Calculated properties

## Rb2K2OI2 (I4/mmm)
r²SCAN+rVV10 results
calculated band gap: 1.63 eV

## Zn2HfO4 (C2/m, No. 12)
RPA on RPBE's orbitals, for r²SCAN's lowest face results
surface energy by the RPA: 0.57 J/m²

## KPb2(CO3)2F(0001) slab (P6_3/mmc, No. 194)
the study of adsorption in HSE06+D4 (starting from r²SCAN+rVV10's structures) results
adsorption energy of H2O by HSE06+D4: -0.41 eV

## Sc3AsTe2 (R-3m)
r²SCAN+rVV10 results
density: 5.49 g/cm³
energy above competing phases: 6 meV/atom
cohesive energy: 4.95 eV/atom
states at Fermi level: 0.70 per eV per atom

## K2Y4Cu4Se9 (C2/m, No. 12)
r²SCAN results
shear modulus: 30 GPa
Young's modulus: 75 GPa

## alpha-ZrW2O8
r²SCAN+rVV10 results
magnetic moment: 0.00 μB/atom

## δ′-Ti2N (I41/amd), (100) surface, slab: large
r²SCAN results
adsorption energy of C by r2SCAN: -0.97 eV

## orthorhombic BaBr2 (Pnma, No. 62)
r²SCAN results
calculated band gap: 4.80 eV

## AgIn8(PF6)7F6 (P1)
r²SCAN results
density: 3.47 g/cm³
energy above competing phases: 89 meV/atom
cohesive energy: 3.95 eV/atom

## tetragonal LaVO4 (I4_1/amd, No. 141)
derived from HSE06, and from the study of self-trapping (r²SCAN, with the carrier's self-interaction removed), with any spin-orbit correction results
calculated band gap, with any spin-orbit shift, less the depth of the self-trapped hole's level: 3.61 eV

## Zr2PtAl3 (R-3m)
r²SCAN results
shear modulus: 94 GPa
Young's modulus: 231 GPa

## Pu6TaO12 (R-3)
r²SCAN results
remark: the magnetic order is undecided
largest atomic moment: 4.19 μB
magnetisation: 1.21 T
size of the spin polarisation at Fermi level: 100 %
lead of parallel spins over the best other order: 9 meV per magnetic atom

## Sc4TlAl (P-6m2, No. 187)
PBEsol results
remark: the magnetic order is undecided
magnetic moment: 0.14 μB/atom

## Bi2Sn2Te5 (P-3m1)
r²SCAN+rVV10 results
volume: 33.9 Å³/atom

## Cd8Te7S (F-43m, No. 216)
r²SCAN results
magnetic moment: 0.00 μB/atom

## AcTe (Fm-3m, No. 225), neutral missing Te atom, Te-rich
r²SCAN+rVV10 results
formation energy: 4.33 eV